[r2SCAN on HSE06 geometries] HfO2 in Pca21, interstitial H next to interstitial O, charge 0, spin 1/2, about C1 symmetry, nucleus: Hf with 8 O at 2.07 to 2.25 Å, 2.22 Å from the atom with the most spin (remark: this charge is never the stable one; the electron may be partly the host's own; the isotropic part lacks core polarization): A_iso(¹⁷⁷Hf) = -19.8 MHz, ¹⁷⁷Hf anisotropic hyperfine parameter b (A∥ = a + 2b) = -1.00 MHz